Within Tersoff (force field), zinc blende OZn (-1.5% [111] uniaxial strain) is found to have an energy relative to the unstrained structure of 1.224 meV atom⁻¹ and a uniaxial stress σ (positive in tension) of -2.205 GPa.

Within GFN1-xTB (tight binding), 2H-GaP (+1.6% [11-20] uniaxial strain) is found to have an energy relative to the unstrained structure of 1.817 meV atom⁻¹ and a uniaxial stress σ (positive in tension) of 1.605 GPa.

Cd2HgZn2S5 (space group Cm) (+0.5% uniaxial strain along [010]) was studied in Stillinger-Weber (force field), where its energy relative to the unstrained structure equals 0.175 meV atom⁻¹ and its uniaxial stress σ (positive in tension) equals 0.545 GPa.

O<sub>2</sub>Si (space group C2, no. 5) (-3% uniaxial deformation along [010], cell otherwise fixed) was studied in non-SCC DFTB (tight binding), where its energy relative to the unstrained structure equals 4.769 meV atom⁻¹ and its uniaxial stress σ (positive in tension) equals -3.123 GPa.

Within GFN1-xTB (tight binding), Co<sub>3</sub>NiSi<sub>8</sub> (space group Cmmm, no. 65) (biaxial ε<sub>∥</sub> = -0.5%, (001) plane) is found to have an energy relative to the unstrained structure of 0.346 meV atom⁻¹ and a mean in-plane stress σ<sub>∥</sub> (positive = tensile) of -0.907 GPa.

HfO<sub>4</sub>Ti (space group Pmmm, no. 47) (+6.75% shear deformation between [100] and [001]) was studied in PET-OMat-S (machine-learned potential), where its energy relative to the unstrained structure equals 16.72 meV atom⁻¹ and its τ equals 6.740 GPa.

Within PET-MAD-S 1.6 (machine-learned potential), GaInO<sub>3</sub> (space group Cm, no. 8) (biaxial ε<sub>∥</sub> = -1.6%, (010) plane) is found to have an energy relative to the unstrained structure of 5.280 meV atom⁻¹ and a mean in-plane stress σ<sub>∥</sub> (positive = tensile) of -4.379 GPa.

GaMo<sub>4</sub>Se<sub>8</sub> (space group F-43m, no. 216) (biaxial ε<sub>∥</sub> = -1.2%, (110) plane) was studied in MACE-MPA-0 (machine-learned potential), where its energy relative to the unstrained structure equals 2.579 meV atom⁻¹ and its mean in-plane stress σ<sub>∥</sub> (positive = tensile) equals -1.667 GPa.